{"compound": "Mn15FeAl16", "space_group": "Fm-3m", "method": "HSE06", "DOS within ~0.4 eV of E_F [states/eV per atom]": 0.308, "spin polarisation of the electronic states near the Fermi level [%]": -30.36, "largest local spin magnetic moment μ_spin [μ_B]": 3.577}
{"compound": "BaAg6P2", "space_group": "P4/mmm", "method": "PBEsol", "DOS within ~0.4 eV of E_F [states/eV per atom]": 0.287}
{"compound": "Cu2Sb-type MnAlGe", "space_group": "P4/nmm", "system": "Ni substituting for Ge, 25% Ni", "method": "vdW-DF-cx", "DOS within ~0.4 eV of E_F [states/eV per atom]": 0.552, "spin polarisation of the electronic states near the Fermi level [%]": -7.34, "net spin magnetic moment per cell [μ_B]": 7.964, "largest local spin magnetic moment μ_spin [μ_B]": 1.961}
{"compound": "HfZrCN", "space_group": "P4mm", "system": "neutral Zr on the Hf site (ZrHf) (next to 1 C and 5 N), 48-atom host supercell", "method": "HSE06", "DOS within ~0.4 eV of E_F [states/eV per atom]": 0.196}